DFT results

Q: What does r²SCAN+D4 give for LaSiC6 [P6/mmm] (orbitals: C La Si)?
A: The monolayer Si(p) PDOS fraction at EF is 12 %.